We ran r2SCAN, on the structure from r2SCAN+rVV10 on Ti₂CdO₅ (space group Cmcm, orthorhombic) and found that its ion-clamped dielectric constant from the r2SCAN meta-GGA is 5.13.